DFT results

chromium silicon telluride (CrSiTe3) [R-3], two-dimensional (2D) nanosheet, number of layers: 1 / PBE+D3(BJ) / hole effective mass (harmonic mean over directions) 0.255 m₀ / highest spin magnetic moment among all atomic sites 2.829 Bohr magnetons
Cs2LiGaCl6 [R-3m] / r²SCAN+D3(BJ) / hole effective mass (harmonic mean over directions) 1.605 m₀
In2GaAl2N5 [Imm2] / DFT (LDA) (remark: doubtful) / hole effective mass (harmonic mean over directions) 0.995 m₀
Mg3CdH2F6 [C2/m] / DFT (PBEsol) (remark: doubtful) / hole effective mass (harmonic mean over directions) 1.918 m₀